Calculated properties

ordered Hf0.75Ti0.25O2 (Immm), +3% strain applied along the [100] axis | DFT (PBEsol) | average volume per atom 12.0 Å3/atom
SnPb2Si3Ge6 (P31m), under biaxial strain of -2.4% in the (0001) plane | MS2 | average volume per atom 24.8 Å3/atom